Crystal  Symmetry  System  Method  Closest chromium–selenium distance, charge state -2 [angstrom]  Distance of the Cr atom from the lattice site, charge -2 [angstrom]
cristobalite-like GeSe2  I-42d, tetragonal  Cr_Ge center  hybrid DFT (HSE06)  2.50  0.04